First-principles data

When the cleavage of the Si–N bond in the cluster model Si(OSiH₃)₃–NHSiH₃ of silicon oxynitride by HF with H₃PO₄ in water (with 3 extra water molecules treated explicitly, 1 mol L⁻¹ preassembled etchant, via an associative pathway) is calculated with ωB97M-V/C-PCM//B3LYP-D4 (remark: this method missed its lab check), the ΔG of the reactant complex vs. separated reactants (25 °C) is 40.3 kJ mol⁻¹, the Gibbs free energy of the first transition state (Si-F bond formation and 2 H transfers) relative to the separated reactants at 25 °C is 71.1 kJ mol⁻¹, the Gibbs energy of the addition intermediate at 25 °C measured from the isolated reactants is 10.6 kJ mol⁻¹, the ΔG(isolated reactants → transition state 2) for cleavage of the Si–N bond at 25 °C is 25.8 kJ mol⁻¹ and the ΔG_PC relative to isolated reactants (T = 25 °C) is -11.8 kJ mol⁻¹.
We ran r²SCAN-D4/SMD//B3LYP-D4 on the aqueous cleavage of the Sn-O bond of Sn(OH)3-OGa(OH)2(H2O) (a cluster model of an oxide of In, Ga, Zn or Sn, such as IGZO or ITO) by water (extra explicit H2O: 3, medium: pure water, reaction: hydrolysis) (remark: this method missed its lab check; includes the metal's uptake of water; the metal may hold too few waters; forms with a further bridge, which can be much lower, were left out) and found that its ΔG of the reactant complex vs. separated reactants (25 °C) is -84.4 kJ mol⁻¹ and its ΔG_PC relative to isolated reactants (T = 25 °C) is -68.8 kJ mol⁻¹.